Simulation summary

formula	space group	theory	result
NbCu2KSe4	Ama2	r2SCAN+rVV10 shifted to the HSE06 gap	a-axis refractive index at 589 nm 2.84; real part of the refractive index for E ∥ b at 589 nm 2.84; index of refraction for c-polarized light (589 nm) 2.96
GdPaO4	R-3m	r2SCAN shifted to the HSE06 gap	refractive index at 589 nm (E ⊥ c) 2.17; index of refraction for c-polarized light (589 nm) 2.23